Simulation summary

monoclinic hafnia (space group P21/c), H interstitial adjacent to a N interstitial, net spin 1 μB at charge +1 and 0 μB at charge 0, in a metastable form at charge 0 by HISS (remark: one charge is never the lowest (negative U); such barriers missed their lab check, and real ones can be far lower) => height of the crossing point above the initial-state minimum in the configuration coordinate diagram, electron capture at q = +1 0.93 eV, electron capture barrier from Marcus theory (initial charge state +1) 0.84 eV